DFT (r2SCAN) gives bismuth replacing tantalum (site 2 of 2) in monoclinic Ta2WMoN4 in P2/m, no. 10 (1/8 substitution) an electronic DOS in a window of about ±0.4 eV centered on the Fermi energy of 0.380 states/eV per atom.

hybrid DFT (HSE06) gives Zr substituting for Hf in HfNi2Si2 in P4/nmm (1 in 8) (remark: doubtful: it relaxed to a cell whose proportions differ from the given one's by over 8%) an electronic DOS in a window of about ±0.4 eV centered on the Fermi energy of 0.304 states/eV per atom.

r2SCAN+SOC gives bismuth replacing germanium (5-fold site) in monoclinic La3Pd4Ge4 in C2/m, no. 12 (1/12 substitution) an electronic DOS in a window of about ±0.4 eV centered on the Fermi energy of 0.603 states/eV per atom.

DFT (PBEsol) gives a neutral Pt vacancy (site 1 of 4) in Pt9Cu2Ga in P4/mmm (48-atom cell) an electronic DOS in a window of about ±0.4 eV centered on the Fermi energy of 0.807 states/eV per atom.

hybrid DFT (HSE06) predicts that a neutral Ru-on-Al antisite in RuRhAlSi in F-43m (32-atom cell) has an electronic DOS in a window of about ±0.4 eV centered on the Fermi energy of 0.291 states/eV per atom.

DFT (PBEsol) predicts that tungsten replacing uranium in cubic Ba2UCoO6 in Fm-3m, no. 225 (1/4 substitution) (remark: doubtful) has an electronic DOS in a window of about ±0.4 eV centered on the Fermi energy of 0.448 states/eV per atom and a DOS spin polarization near EF of -66.42 %.

DFT (PBEsol) gives tin replacing zinc (6-fold site) in monoclinic Y2AuZn5 in P21/m, no. 11 (1/20 substitution) an electronic DOS in a window of about ±0.4 eV centered on the Fermi energy of 0.530 states/eV per atom.

HSE06+D3(BJ) gives a neutral Te vacancy (site 2 of 4) in Hf2ZrSe2Te4 in P3m1 (36-atom cell) an electronic DOS in a window of about ±0.4 eV centered on the Fermi energy of 0.203 states/eV per atom.